Computed values

According to DFT-r2SCAN, SiGe(110) covered by Pt7Cu has an interfacial energy σ of -2.39 J/m^2.
According to r2SCAN+rVV10, cubic C(111) with a trigonal Ti6O(0001) overlayer has a shortest film–substrate distance of 2.08 Å.
At the r2SCAN with HSE06 band edges level, ZnTe(001) covered by VZn3 (remark: this method failed its lab check) shows an electron Schottky barrier of 1.39 eV and a hole Schottky barrier of 0.57 eV.
At the r2SCAN with HSE06 band edges level, AlGaSb2(110) covered by Hf2Ga (remark: this method failed its lab check) shows an electron Schottky barrier of 0.44 eV and a hole Schottky barrier of 0.41 eV.
At the r2SCAN+rVV10 with HSE06 band edges level, a cubic ThN(100)/orthorhombic P2O5(100) Schottky contact (remark: this method failed a lab check: a barrier's change between two metals on one substrate) shows an electron Schottky barrier of 2.03 eV and a hole Schottky barrier of 5.58 eV.
At the r2SCAN with HSE06 band edges level, ZnO(0001) covered by BeCu (remark: this method failed its lab check) shows an electron Schottky barrier of -0.95 eV and a hole Schottky barrier of 3.45 eV.
According to dielectric-dependent PBE0, a-P0.6Ti0.4O2.3/GaN (remark: a learned potential made the glass) has a theoretical Eg of the dielectric of 6.306 eV.
According to r2SCAN+rVV10, the graphite-type C(0001)/Cu3Au(111) interface (remark: this method failed its lab check) has a reversible work per unit area to separate the interface into two free surfaces of 0.47 J/m^2, a Wad (capped at 2γ_metal) of 0.47 J/m^2 and an angle of contact of 135 deg.
According to r2SCAN with HSE06 band edges, Si(100) covered by α-FeSi2, with interfacial Au (remark: this method failed its lab check) has an electron Schottky barrier of 0.50 eV and a hole Schottky barrier of 0.62 eV.
At the DFT-r2SCAN level, SiO2(amorphous)/HfO2(largely crystalline) with a layer of 75% Pr–25% P mixed oxide (remark: a learned potential made the glass) shows a Vt shift of -0.484 V, an added thickness of 3.004 Å and a formation energy per cation from the crystalline oxide of -0.746 eV.
According to r2SCAN+rVV10, cubic TiC(100) with a cubic TaC(100) overlayer has a work per unit area to separate the interface into two free surfaces of 4.38 J/m^2, a shortest film–substrate distance of 2.16 Å and a work function of TaC minus that of TiC of -0.89 eV.
At the r2SCAN+rVV10 level, orthorhombic GeAsSe(001) with a tetragonal Ca4As2O(001) overlayer shows a work per unit area to separate the interface into two free surfaces of 0.48 J/m^2, a shortest film–substrate distance of 3.09 Å and an interface dipole Δ of -0.81 eV.
At the DFT-r2SCAN level, Zn in place of Ga at the interface of Pt(311) on GaN(10-10) (0.67×10¹⁴ per cm²) (remark: an idealized interface; this method failed its lab check on Si and Ge) shows a change in n-type Schottky barrier height (doped − undoped) of 0.08 eV.
According to r2SCAN+rVV10, the YAlO3(001)/Mo(110) interface (remark: this method failed a lab check: a work of adhesion's change between two substrates) has a reversible work per unit area to separate the interface into two free surfaces of 1.94 J/m^2, a Wad (capped at 2γ_metal) of 1.94 J/m^2 and an angle of contact of 115 deg.
At the a dielectric-dependent hybrid + spin-orbit coupling level, the LaScO3–K0.5Na0.5SbO3 heterointerface on KTa0.5Nb0.5O3(001) shows a band offset VBM(LaScO3) − VBM(K0.5Na0.5SbO3) of 0.463 eV, a theoretical band gap Eg of LaScO3 of 6.199 eV and a theoretical band gap Eg of K0.5Na0.5SbO3 of 1.927 eV.
At the DFT-r2SCAN level, largely disordered Ba3Pt on amorphous HfO2 with 2 O/nm² between them (remark: a learned potential made the glass) shows a vacuum work function of the separated metal slab of 2.546 eV and an unrelaxed work of adhesion of 2.767 J/m^2.
According to r2SCAN+rVV10 with dielectric-dependent hybrid r2SCAN band edges, the tetragonal Ga2AsP(100) [zincblende (110)]/tetragonal InGaP2(100) [zincblende (110)] heterointerface (remark: not checked against measurements) has a band offset VBM(Ga2AsP) − VBM(InGaP2) of 0.17 eV and a band offset CBM(Ga2AsP) − CBM(InGaP2) of 0.12 eV.
According to HSE06 + spin-orbit coupling, the Ge–In0.25Al0.75As heterointerface on Ge(110) has a band offset VBM(Ge) − VBM(In0.25Al0.75As) of 0.929 eV, a theoretical band gap Eg of Ge of 0.716 eV and a theoretical band gap Eg of In0.25Al0.75As of 1.659 eV.
According to r2SCAN+rVV10, the NbC(001)/Cr(110) interface has a reversible work per unit area to separate the interface into two free surfaces of 3.22 J/m^2, a Wad (capped at 2γ_metal) of 3.22 J/m^2, an angle of contact of 88 deg and a separation between the metal and substrate slabs of 1.57 Å.
According to DFT-r2SCAN, 4H-SiC(000-1) covered by Au2Pb has an interfacial energy σ of 1.17 J/m^2.
At the r2SCAN+rVV10 level, TiSi2-type RuAl2(001) with a hcp Os(0001) overlayer (remark: this method failed a lab check: work of separation) shows a work per unit area to separate the interface into two free surfaces of 5.31 J/m^2.
According to DFT-r2SCAN, substitutional Ga on the Ge site at the GeO2/Ge(111) interface (1.79×10¹⁴ cm⁻²) (remark: an idealized interface; this method failed its lab check) has a ΔE_seg (bulk Ge → interface) of -0.22 eV.
At the DFT-r2SCAN level, diamond(100) covered by YGe shows an interfacial energy σ of 3.77 J/m^2.
At the r2SCAN+rVV10 with HSE06 band edges level, a fcc Au(100)/orthorhombic CaZrO3(010) Schottky contact (remark: this method failed a lab check: a barrier's change between two metals on one substrate) shows an electron Schottky barrier of 2.66 eV and a hole Schottky barrier of 2.97 eV.